With GGA-PBE, we obtain for a (110)-oriented intermetallic SrY₄In₅ surface (P4/mmm, #123) a work function of 3.47 eV. With GGA-PBE, we obtain for a (100)-oriented CsCl-type SmRh surface a work function of 3.75 eV. With r2SCAN+rVV10, we obtain for a (103)-oriented CaRuSiH surface (P4/nmm, #129) a work function of 4.20 eV. With r2SCAN meta-GGA, we obtain for the (110) surface of ThRu₂B₂ (thorium ruthenium boride) (Fddd, #70) a work function of 4.40 eV. With r2SCAN meta-GGA, we obtain for a (101̄2)-oriented Nd₂ZrC₂Se surface (P6₃/mmc, #194) a work function of 3.26 eV. Calculations on the (001) surface of Pt₂Si (platinum silicide) (Pnma, #62) with r2SCAN meta-GGA yield a work function of 5.00 eV. When Pt2Si (I4/mmm) is measured, the work function is 5.6 eV. With GGA-PBE, we obtain for a (110)-oriented intermetallic MgPt₆Ag surface (Fm3̄m, #225) a work function of 4.91 eV. Calculations on the (11̄0) surface of NiSe₂ (nickel selenide) (P1̄, #2) (nonmagnetic calculation) with r2SCAN+rVV10 yield a work function of 5.23 eV. Calculations on the (100) surface of CsCl-type RuSi (Pm-3m) with r2SCAN meta-GGA yield a work function of 4.67 eV. Calculations on a (110)-oriented intermetallic Rh₂TiAl surface (Fm3̄m, #225) with r2SCAN meta-GGA yield a work function of 4.51 eV. With r2SCAN meta-GGA, we obtain for a (001)-oriented delta-Ni₂Si surface (nonmagnetic calculation) a work function of 4.68 eV. When Ni2Si (Pnma) is measured, the work function is 4.79 eV (polycrystal). Calculations on the (0001) surface of BaAuGe (barium gold germanide) (P6₃/mmc, #194) with GGA-PBE yield a work function of 1.62 eV.